DFT results

the aqueous cleavage of the Si-O bond of SiF3-OAl(OH)3⁻ (a cluster model of a silicate of Al) by water, 3 further explicit waters, in pure water, an alternative to the lowest path found, associative path by ωB97M-V/C-PCM//B3LYP-D4 (remark: this method missed its lab check; the metal has fewer neighbors than in many solids, so may react far more easily than its film; the metal may hold too few waters; forms with a further bridge, which can be much lower, were left out) -> Gibbs free energy barrier at 25 °C (largest rise from the reactants or any preceding minimum) 48.9 kJ mol⁻¹
vacancy-compensated Ga-doped Hf₀.₅Zr₀.₅O₂ in the antipolar Pbca structure, 12.5% Ga on cation sites, 3.12% V_O on O sites, in-plane cell vectors of the polar phase's (001) plane scaled by -2% biaxial strain, own orientation of lowest energy, one special quasi-random Hf₁₄Zr₁₄Ga₄O₆₂ cell by r²SCAN+rVV10 (remark: not checked against measurements) -> calculated Eg (counting any defect levels) 4.28 eV
amorphous In-Ga oxide (In:Ga = 1:2), O atom (bonded to 1 In and 2 Ga; 2.88 Å from the defect) at interstitial H (charge +1; as a hydroxyl; nearest metals Ga at 2.3 Å, Ga at 2.7 Å, In at 2.7 Å, Ga at 2.8 Å and Ga at 2.9 Å) by r2SCAN meta-GGA (remark: not checked against measurements; a learned potential made the glass; includes a lasting rearrangement of the glass; without the cell's charged background, about 0.2 eV higher per unit of positive charge; with the core hole its sign may differ) -> initial-state O 1s core-level binding energy shift relative to the O average in the defect-free film 0.30 eV, initial-state chemical shift of the O 1s XPS binding energy from the same atom's defect-free value 0.10 eV
reaction SiH3CH3* → CH3* + SiH3* on Si-terminated MnP-type RhSi(011) (axes b < a < c) precovered with 8.8 CH3 per nm², 1.58 nm² of surface per periodic cell by rev-vdW-DF2 (remark: this method missed its lab check on clean surfaces' barriers; the layer rearranges into a lower form than its reference; the layer has a lower arrangement that the search missed; counts from the reactant's rearranged layer; the top may be too high, as its layer is in a higher form than the reactant's; the search may have missed a lower arrangement of the layer; only an estimate, as no saddle converged) -> forward activation barrier from the adsorbed reactant 3.35 eV
amorphous hydrogenated silicon carbonitride (a-SiCN:H) containing 21 at.% hydrogen (Si₄₆N₃₂C₂₆H₂₈ model), reaction Si-H + HCl → Si-Cl + H2 of one molecule with one Si-H bond, at one 1.49 Å bond picked for a low transition state and for a low product, with the attacked Si bonded to 1 H, 2 N and 1 C, and the leaving H to 1 Si by r²SCAN+rVV10 (remark: this method missed its lab check on reaction energies; the glass is a bond-switching model; this glass's gap and easiest reactions may be those of defects) -> reaction energy (relative to the gas-phase molecule and pristine glass, by-product in the gas phase, negative if exothermic) -1.20 eV
TiSi₂O₆ in the amorphous state, one CO molecule by r²SCAN on r²SCAN+rVV10 geometries (remark: not checked against measurements; a learned potential made the glass; in some cells counted from a lower form of the glass) -> median of ETS − E_min for diffusion over 5 cells (TS: highest point of the easiest path through the glass, min: lowest-energy site) 1.34 eV
hydroxylated (001) face of monoclinic-phase HfO₂ bearing 7.6 bridging OH groups per square nanometer, N atom (bonded to 2 H and N, and to Hf of the surface) of intact adsorbed N2H4, coverage 0.95 × 10¹⁴ cm⁻² by PBEsol ΔSCF on r²SCAN+rVV10 geometries (remark: its lab check passed, but had no case like this) -> EB(N 1s) (adsorbate-free surface E_vac = 0, calibrated to one experimental line) 406.24 eV
(0001)-oriented α-Al₂O₃ with its surface hydroxylated to 15.3 bridging OH per nm², surface O atom (bonded to H and 2 Al, and to Hf of the adsorbate; donating 2 H bonds to O; 0.1 Å above the adsorbate-free surface's top heavy atom) beside the adsorbed product of the step O-H* + HfI4 → O-HfI3* + HI, coverage 0.73 × 10¹⁴ cm⁻² by HSE06 ΔSCF on r²SCAN+rVV10 geometries (remark: its lab check passed, but had no case like this; the product may have lower forms) -> EB(O 1s) (adsorbate-free surface E_vac = 0, calibrated to one experimental line) 535.92 eV, O 1s binding energy shift relative to the substrate peak 1.77 eV
uncovered (0001) face of cobalt, C atom (in C6H18N3Ti; bonded to 3 H and N; one of 6 alike) of the adsorbed product of the step Ti(NMe2)4 → Ti(NMe2)3* + NMe2*, coverage 1.19 × 10¹⁴ cm⁻² by PBEsol ΔSCF on r²SCAN+rVV10 geometries (remark: its lab check passed, but had no case like this; the product may have lower forms; the hole is probably overscreened in this small cell; a charge-transfer final state, so the main line may lie higher) -> binding energy of the C 1s photoemission line (zero at the Fermi level, calibrated using one measured line) 285.97 eV
zinc-blende GaP [F-43m], S on P's site next to S on P's site, charge +1, spin 1/2, about C2v symmetry, nucleus: P with 4 Ga at 2.35 to 2.36 Å, 9.75 Å from the atom with the most spin, mean of 2 alike by PBEsol on HSE06 geometries (remark: this charge is never the stable one) -> spin density integrated over the atom's Voronoi cell 0.008 electrons
beta-Ga2O3 [C2/m], Hg on Ga's site, charge 0, spin 1/2, on the Ga site with 6 O at a mean 2.00 Å, about C1 symmetry, nucleus: Ga with 6 O at 1.92 to 2.10 Å, 3.19 Å from the atom with the most spin by HSE06 hybrid DFT (remark: the isotropic part lacks core polarization) -> A_iso(⁶⁹Ga) -30.4 MHz, ⁶⁹Ga anisotropic hyperfine parameter b (A∥ = a + 2b) -0.18 MHz
F-Si(100)(2×1) with one Si-F bond on each dimer atom, one impact of a neutral 5 eV Cl atom, incident along the surface normal, aim point 0.1 Å from the topmost Si, trajectory 0.59 Å from F (1.5 Å above the top) and 0.10 Å from a top Si, T = 0 K, at peak force on the projectile by PBEsol on r²SCAN geometries (remark: not checked against measurements; one trajectory, not a mean) -> potential energy change ΔE_pot from the resting slab and far-off projectile 1.46 eV
adsorbed CHCCCHCO on Rh(100) by RPBE//rev-vdW-DF2 (remark: the same calculation in rev-vdW-DF2 missed its lab check) -> formation energy relative to CH₄(g), H₂O(g) and H₂(g) 7.42 eV
α-quartz GeO2 [P3121], P on Ge's site, charge +1, C2 symmetry, local vibrational mode: the 9th highest of 9, in a phonon gap by r2SCAN meta-GGA -> fraction of the mode's kinetic energy on an O atom 1.54 Å from the defect's P (largest fraction among 4 such atoms) 0.15, mode kinetic energy fraction on the defect P 0.15, fractional contribution to the mode's kinetic energy from the 2nd largest contributor of 4 oxygen atoms 1.54 Å from the defect's phosphorus 0.14, mode kinetic energy fraction on O at 1.54 Å from the defect P atom (3rd highest value among 4 such neighbors) 0.13, 4th largest fractional contribution to the kinetic energy of the mode among the 4 oxygen atoms 1.54 Å from the defect's phosphorus atom 0.11, normalised kinetic energy distribution (KED) weight of the Ge atom contributing more to the mode out of 2 nearby 0.08
gas-phase dissociative electron attachment e⁻ + MoO2(NH2)(iPr-amd) → MoO2(NH2) + iPr-amd⁻, iPr-amd: N,N'-diisopropylacetamidinato by B2GP-PLYP-D3(BJ)//ωB97X-D3(BJ) (remark: not checked against measurements) -> thermochemical threshold at 0 K 2.20 eV
lone W atom adsorbed on Ir(111) with both in-plane lattice constants expanded by 3% by transition-state theory on PBEsol with r²SCAN+rVV10's prefactor (remark: not checked against measurements) -> hopping rate per path in the easiest direction at 25 °C 4.1 s⁻¹, hopping rate per path in the easiest direction at 100 °C 980 s⁻¹, hopping rate per path in the easiest direction at 250 °C 510000 s⁻¹, hopping rate per path in the easiest direction at 400 °C 1.6e+07 s⁻¹
an α-In2Se3-type monolayer of Al2S2Se (S-Al-S-Al-Se from the bottom), the polar form is the one with its fourfold metal below, in the reversed form with its fourfold metal above, on the polar form's lattice by DFT (PBEsol) (remark: not checked against measurements) -> total energy referenced to the polar state 56.90 meV per 5-atom cell, electrostatic potential offset of the upper vacuum from the lower vacuum 2.163 V
a-InGaZnO (In:Ga:Zn = 5:1:6), O atom (bonded to 2 In and 2 Zn; 2.85 Å from the defect) at an O vacancy holding two H (charge 0; as two H on metals; the missing O was bonded to 1 In and 2 Zn; nearest metals Zn at 1.9 Å, In at 2.1 Å, Zn at 2.1 Å, Zn at 2.8 Å and Zn at 3.0 Å) by LAK on r²SCAN geometries (remark: such values missed their lab check; a learned potential made the glass; includes a lasting rearrangement of the glass) -> ¹⁷O C_Q 2.13 MHz
Cu adatom on monolayer WS₂, biaxial tensile strain ε = 1.5%, single-adatom limit by HSE06//r²SCAN+rVV10 (remark: the same calculation in r2SCAN+rVV10 missed its lab check on barriers) -> activation energy for adatom hopping along the easiest direction 0.133 eV
a single V adatom on Pt(100) by transition-state theory on PBEsol with r²SCAN+rVV10's prefactor (remark: the same calculation in r2SCAN+rVV10 missed its lab check on barriers; functionals disagree on its spin) -> hopping rate per path in the easiest direction at 25 °C 1.2e-12 s⁻¹, hopping rate per path in the easiest direction at 100 °C 1.1e-07 s⁻¹, hopping rate per path in the easiest direction at 250 °C 0.049 s⁻¹, hopping rate per path in the easiest direction at 400 °C 67 s⁻¹
amorphous In-Zn oxide (In:Zn = 1:5), O atom (of a hydroxyl; neighbours Zn at 1.94 Å (which has 4 O), In at 2.02 Å (4 O); H at 1.025 Å; 1.02 Å from the defect) at an O vacancy holding two H (charge +2; as one H on metal and a hydroxyl; the missing O was bonded to 2 In and 2 Zn; nearest metals Zn at 1.9 Å, Zn at 1.9 Å, In at 2.6 Å, In at 2.9 Å and Zn at 3.3 Å) by HSE06 ΔSCF on r²SCAN geometries (remark: a learned potential made the glass; without the cell's charged background, about 0.2 eV higher per unit of positive charge) -> EB(O 1s) − ⟨EB(O 1s, defect-free film)⟩ 0.89 eV
Ir(C₂H₄)* → Ir* + C₂H₄* on the Al/Ir-terminated IrAl(110) surface with 5.9 AlCl nm⁻² preadsorbed, 1.02 nm² of surface per periodic cell by r²SCAN+rVV10//rev-vdW-DF2 (remark: this method puts whole depositions too far uphill; an adsorbed state may be short-lived) -> reaction energy with each species adsorbed separately 0.44 eV
the reaction Cu(P(CH3)3)(acac)* → Cu(CH3C(O)CHC(CH2)O)(P(CH3)3)* + H* on Al-terminated θ-CuAl2(001) precovered with 15.9 Al per nm², 1.83 nm² cell, acac: acetylacetonate by r²SCAN+rVV10//rev-vdW-DF2 (remark: the same calculation in rev-vdW-DF2 missed its lab check on clean surfaces' barriers; the surface itself rearranges; the clean surface was searched harder than the layer; it binds differently on the clean surface) -> ΔEa,app (covered − clean), with gas-phase reference states 0.19 eV
wurtzite GaN [P63mc], interstitial Ir, charge +2, spin 1/2, about Cs symmetry, nucleus: Ga with 3 N at 1.86 to 2.08 Å and 1 Ir at 2.33 Å, 2.33 Å from the atom with the most spin, mean of 2 alike by r²SCAN on HSE06 geometries (remark: this charge is never the stable one; the isotropic part lacks core polarization; in a test radical the isotropic part was over 25% off the all-electron value) -> A_iso(⁶⁹Ga) -6.52 MHz, ⁶⁹Ga anisotropic hyperfine parameter b (A∥ = a + 2b) 1.95 MHz